Sr2CoOsO6 (I4/m) by DFT (r2SCAN) -> magnetization M 0.52 μ_B/atom